compound & case & theory & remark & result \\
\hline
Mn-decorated Σ11 (113)[1$\bar{1}$0] STGB of FCC Ir & replacing Ir, 8.16 solute atoms per nm² & r2SCAN + Landauer transport & this method missed its lab check on pure metals' clean boundaries; what a magnetic solute adds depends strongly on the functional; may not be converged & segregation-induced change in GB specific resistance 0.361 fΩ m²; specific resistance (resistance × area) 0.645 fΩ m²; ⟨R⟩, average electron reflection probability 56.7 %; G/A (Landauer) 0.8792 ×10¹⁵ S/m² \\
Zn-for-Ni substitution at the (110) twin boundary of MnP-structure NiSi & areal solute density 1.47 atoms/nm² & LAK + Landauer transport & the same calculation in r2SCAN missed its lab check on pure metals' clean boundaries; may not be converged & segregation-induced change in GB specific resistance -0.030 fΩ m²; specific resistance (resistance × area) 1.16 fΩ m²; ⟨R⟩, average electron reflection probability 40.9 %; G/A (Landauer) 0.3538 ×10¹⁵ S/m² \\
interstitial O at the asymmetric 61.9° grain boundary (1 -5 5)/(-7 -1 1) (Σ17) in bcc Mo & site ranked 51 of 60 from the most stable by a learned potential, 0.71 solute atoms per nm² & LAK + Landauer transport & the same calculation in r2SCAN missed its lab check on pure metals' clean boundaries & segregation-induced change in GB specific resistance -0.027 fΩ m²; specific resistance (resistance × area) 0.998 fΩ m²; average reflection probability R for electrons incident from the (1 $\bar{5}$ 5) grain 52.4 %; average reflection probability R for electrons incident from the ($\bar{7}$ $\bar{1}$ 1) grain 55.1 %; G/A (Landauer) 0.5386 ×10¹⁵ S/m² \\
H at an interstitial site of the Σ9(221)[1$\bar{1}$0] STGB in NiAl with the CsCl structure & areal solute density 4.06 atoms/nm² & PBEsol + Landauer transport & the same calculation in r2SCAN missed its lab check on pure metals' clean boundaries; a lower structure may exist; may not be converged & segregation-induced change in GB specific resistance 0.020 fΩ m²; specific resistance (resistance × area) 1.08 fΩ m²; ⟨R⟩, average electron reflection probability 53.6 %; G/A (Landauer) 0.4942 ×10¹⁵ S/m² \\